DFT results

Within DFT (r2SCAN), Ca3BCNCl2 (space group Pnma) is found to have an ε(0) of 10.

Within r²SCAN and HSE06, Ba3MgRu2O9 (space group P6_3/mmc) is found to have an ε(0) of 18.

Within r²SCAN and r²SCAN+rVV10, MgBe2Te3 (space group Cc) is found to have an ε(0) of 8.

Within DFT (r2SCAN), Bi2PdO4 (space group P4/ncc) is found to have an ε(0) of 18.